First-principles data

compound	system	theory	remark	result
hydroxylated m-HfO₂(1̄11) slab with 2.3 singly coordinated and 2.3 bridge-bonded OH groups per nm² of surface	C atom (in C4H12N2Sb; bonded to 3 H and N; 1.1 Å above the adsorbate-free surface's top heavy atom; one of 3 alike) of the adsorbed product of the step O-H* + Sb(NMe2)3 → O-Sb(NMe2)2* + HNMe2, surface coverage 0.76 nm⁻²	r2SCAN ΔSCF on r2SCAN+rVV10 geometries	not checked against measurements; the product may have lower forms	initial-state part of the C 1s shift (relative to C bonded to 3 H and N in gaseous Sb(NMe2)3) 1.08 eV
unpassivated germanium (100) in the p(2×2) tilted-dimer structure	C atom (bonded to H and 2 C; one of 3 alike) of intact adsorbed pyridine, surface coverage 0.78 nm⁻²	r2SCAN ΔSCF on r2SCAN+rVV10 geometries	not checked against measurements	initial-state part of the C 1s shift (relative to C bonded to H and 2 C in gaseous pyridine, a mean over 3 such atoms) 1.60 eV
clean (100)-oriented TiN surface	C atom (in C2H6N; bonded to 3 H and N; one of 2 alike) of the adsorbed product of the step ZrCp(NMe2)3 → Zr(C5H5)(NMe2)2* + NMe2*, surface coverage 0.86 nm⁻²	r2SCAN ΔSCF on r2SCAN+rVV10 geometries	not checked against measurements; the program warned about the relaxation's electronic state; the product may have lower forms	initial-state part of the C 1s shift (relative to C bonded to 3 H and N in gaseous ZrCp(NMe2)3, after adding the adsorbate-free surface's work function) -0.08 eV
(101)-oriented α-cristobalite SiO₂ with a single-silanol surface concentration of 4.9 × 10¹⁴ cm⁻²	C atom (in C4H10O2Sb; bonded to 2 H, O and C; C-O 1.44 Å, C-C 1.51 Å) of the adsorbed product of the step O-H* + Sb(OEt)3 → O-Sb(OEt)2* + EtOH, surface coverage 0.61 nm⁻²	r2SCAN ΔSCF on r2SCAN+rVV10 geometries	not checked against measurements; the product may have lower forms	initial-state part of the C 1s shift (relative to C bonded to 2 H, O and C in gaseous Sb(OEt)3) 0.66 eV